Simulation summary

A neutral Ni-on-Fe antisite defect in Fe4Pt4Ni5 (space group P-1) (26 atoms per supercell) was studied in r2SCAN meta-GGA, where its mean outward shift of the defect site's first shell of neighbours equals -0.010 Å and its largest shift of a host atom equals 0.068 Å.
Within DFT (PBEsol), TaVSi (space group P4/nmm) is found to have a volume of 14.4 Å³/atom.
the trigonal dilithium hexafluorozirconate (10-11) surface (thickness t = 12.6 Å) was studied in HSE06 hybrid DFT, where its surface energy equals 0.33 J/m2.
the BaLaFeO4 (100) surface (space group I4mm) (thickness t = 5.6 Å) was studied in DFT (PBEsol), where its calculated band gap equals 0.00 eV.
the Mg6Si2N (111) surface (space group Fm-3m) (thickness t = 9.8 Å) was studied in HSE06 hybrid DFT, where its ionization energy equals 4.11 eV.
Within PBEsol+DMFT, a Hf-on-W substitution in W2Fe3Si (space group P63/mmc) (8.33% Hf doping) is found to have a largest lasting moment of a d shell in the paramagnet of 0.824 μB and a largest instantaneous moment of a d shell of 1.899 μB.
HfZr4Zn (space group P4/mmm) was studied in r2SCAN meta-GGA, where its volume equals 21.6 Å³/atom.
CeTiGe (space group P4/nmm) was studied in DFT (PBEsol), where its net magnetic moment equals 0.04 μB/atom.